Computed values

Na2KCsTe2 (No. 164)
functional: MACE-MPA-0 (machine-learned potential)
bulk modulus B: 14 GPa

MnNaRb2O4(010) (No. 11), 14.9-Å-thick slab
functional: DFT (PBEsol)
electron affinity χ: 2.59 eV

AlW6Ta (No. 123), neutral V_W (site 1 of 3), 32-atom supercell
functional: TASK
D(E) averaged from about 0.4 eV below to about 0.4 eV above E_F: 0.614 states/eV per atom

BiSn3LiTe5, film, in (11-20) orientation,, ca. 9 Å thick, in the ordered crystal's own setting, outermost Sn sites occupied by Ge
functional: HSE03
calculated E_g^dir: 0.793 eV

ZnHg2S3(100) (No. 36), 12.1-Å-thick slab
functional: DFT (PBEsol)
electron affinity χ: 4.71 eV

Sc4Ge2O (I4/mmm), (100) surface, 8.3 Å film
functional: hybrid DFT (HSE06)
D(E) averaged from about 0.2 eV below to about 0.2 eV above E_F: 0.714 states/eV per atom

HgTeSe2, Sb_Se in a sheet, substitution level 1/24
functional: hybrid DFT (HSE06)
remark: doubtful
electron affinity χ: 5.50 eV

Ni4CoO8 (No. 12), Pd_Ni (site 3 of 3), substitution level 1/8
functional: DFT (PBEsol)
remark: doubtful: the cell isn't fully relaxed
substitution energy E_sub: 1.51 eV

AlNi2B2 (No. 10)
functional: DFT (r2SCAN)
cell parameter a: 2.957 angstrom
cell length b: 2.819 angstrom
lattice parameter c: 5.674 angstrom
density: 6.035 g/cm³
average nearest-neighbor distance ⟨d_NN⟩: 2.012 angstrom
average bond length from Ni to its 6 closest atoms: 2.166 angstrom

BaO6Br2(110) (No. 15), 12.3-Å-thick slab
functional: DFT (r2SCAN)
average nearest-neighbor distance ⟨d_NN⟩: 1.778 angstrom
vertical distance between the film's topmost and bottommost nuclei: 11.51 angstrom
minimum atomic pair distance r_min: 1.646 angstrom

Sr2LuBiO6 (P21/c), (010) surface, 11.9 Å film
functional: r2SCAN+D4
surface energy γ: 1.41 J/m²

CuNi2Co7 (No. 156)
functional: MVS
D(E) averaged from about 0.4 eV below to about 0.4 eV above E_F: 0.843 states/eV per atom
spin polarization ratio near the Fermi energy: -69.75 %
largest atomic spin magnetic moment: 1.871 Bohr magnetons

CdBa2PoO6 (No. 225)
functional: revM06
calculated energy separation between the highest filled and lowest empty states: 2.645 eV

MnGe(10-10) (No. 191), 7.2-Å-thick slab
functional: hybrid DFT (HSE06)
net magnetic moment μ: 1.67 Bohr magnetons per atom

Al2Ni3Pt4 (No. 12)
functional: vdW-DF
D(E) averaged from about 0.4 eV below to about 0.4 eV above E_F: 1.009 states/eV per atom

Pt5Se6Te4 (No. 2), neutral V_Pt (next to 6 Te), 30-atom supercell
functional: MVS
D(E) averaged from about 0.4 eV below to about 0.4 eV above E_F: 0.292 states/eV per atom